Simulation summary

At the r²SCAN+rVV10 level, CaZnBi2 in P4/nmm shows a shear modulus of 20 GPa and a Young's modulus of 51 GPa.
According to r²SCAN, ZnDyAsO in P4/nmm has a shear modulus of 41 GPa and a Young's modulus of 106 GPa.
At the r²SCAN level, Mg2BaSb2 in P-3m1 shows a shear modulus of 27 GPa and a Young's modulus of 67 GPa.
At the r²SCAN+rVV10 level, Rh2PdSe4 in C2/m shows a shear modulus of 32 GPa and a Young's modulus of 85 GPa.
According to r²SCAN+D4, NbS3 in P21/m has a shear modulus of 25 GPa and a Young's modulus of 60 GPa.
According to r²SCAN, Al7Zn4Y3 in C2/m has a shear modulus of 59 GPa and a Young's modulus of 144 GPa.
According to r²SCAN+rVV10, beta-NaFeO2-type GaLiSe2 has a shear modulus of 19 GPa and a Young's modulus of 50 GPa.
According to r²SCAN+U+rVV10, CrP2O7 in P2_1 has a shear modulus of 47 GPa and a Young's modulus of 114 GPa.
At the r²SCAN level, ZnAu2 in I4/mmm shows a shear modulus of 17 GPa and a Young's modulus of 48 GPa.
At the r²SCAN+rVV10 level, InNb in I4/mmm shows a shear modulus of 39 GPa and a Young's modulus of 104 GPa.
According to r²SCAN+rVV10, VKO3 in Pbcm has a shear modulus of 15 GPa and a Young's modulus of 39 GPa.
According to r²SCAN, VCo2Si in Fm-3m has a shear modulus of 110 GPa and a Young's modulus of 287 GPa.
According to r²SCAN+U, Ba8Ca8CrMo7F56 in P1 has a shear modulus of 20 GPa and a Young's modulus of 54 GPa.
According to r²SCAN, PrEuPd4 in F-43m has a shear modulus of 37 GPa and a Young's modulus of 101 GPa.
According to r²SCAN, half-Heusler BiCoHf has a shear modulus of 73 GPa and a Young's modulus of 186 GPa.
At the r²SCAN level, PtNi2B in Pnma shows a shear modulus of 69 GPa and a Young's modulus of 190 GPa.
According to r²SCAN, YMoN2 in P-1 has a shear modulus of 133 GPa and a Young's modulus of 327 GPa.
According to r²SCAN, Rb2TeSe4 in C2/m has a shear modulus of 10 GPa and a Young's modulus of 25 GPa.
At the r²SCAN+rVV10 level, Co5Ti4Mg in P4/mmm shows a shear modulus of 88 GPa and a Young's modulus of 216 GPa.
At the r²SCAN+rVV10 level, AlLiTe2 in I-42d shows a shear modulus of 14.3 GPa and a Young's modulus of 37.3 GPa.
According to r²SCAN, CrAg2O2 in P-3m1 has a shear modulus of 44 GPa and a Young's modulus of 119 GPa.
At the r²SCAN+rVV10 level, TaCuGe2 in P4/nmm shows a shear modulus of 85 GPa and a Young's modulus of 218 GPa.
According to r²SCAN, TiHfN in P3m1 has a shear modulus of 79 GPa and a Young's modulus of 206 GPa.
At the r²SCAN level, CuPtTmSi2 in P4/nmm shows a shear modulus of 56 GPa and a Young's modulus of 150 GPa.
According to r²SCAN, FeCuSr2O6 in Fm-3m has a shear modulus of 83 GPa and a Young's modulus of 211 GPa.
At the r²SCAN level, ZnIrNb in Pnma shows a shear modulus of 57 GPa and a Young's modulus of 153 GPa.
According to r²SCAN+rVV10, Cd3Se2S in Cc has a shear modulus of 15 GPa and a Young's modulus of 41 GPa.
At the r²SCAN level, Pd2Ta5 in I4/mmm shows a shear modulus of 72 GPa and a Young's modulus of 195 GPa.
According to r²SCAN, PbAgSbS3 in P2_1/c has a shear modulus of 13 GPa and a Young's modulus of 33 GPa.
According to r²SCAN+rVV10, NdLiS2 in I4_1/amd has a shear modulus of 33 GPa and a Young's modulus of 83 GPa.
According to r²SCAN, CaB5O7F3 in Cmc21 has a shear modulus of 41 GPa and a Young's modulus of 96 GPa.
At the r²SCAN level, PaSr2O4 in Pbam shows a shear modulus of 52 GPa and a Young's modulus of 133 GPa.